Calculated properties

* Nb1 S4 W1 (space group Cm): PBE+D3(BJ) computed VBM–CBM gap 0.00 eV
* hafnium orthosilicate (space group I-4m2), -0.75% biaxial strain parallel to (001): HSE06@PBE computed VBM–CBM gap 5.81 eV [lab value: unstrained HfSiO4 (amorphous): band gap 6.0 eV]
* Hf1 O6 Pb2 Ti1 (space group Amm2): PBE computed VBM–CBM gap 2.31 eV
* Sb1 Sc1 Se1 Te2, two-dimensional crystal: PBE computed VBM–CBM gap 1.15 eV
* Co1 Fe1 Pd2 (space group Cm): revPBE computed VBM–CBM gap 0.00 eV
* Br4 Cu1 Ga1 (space group C2/m): HSEsol computed VBM–CBM gap 1.60 eV
* Al1 Ga1 N3 Sc1 (space group P3m1): LDA computed VBM–CBM gap 1.22 eV
* Na2InBC2 (space group P-6m2), on the lattice of Na2GaBC2: PBE computed VBM–CBM gap 0.00 eV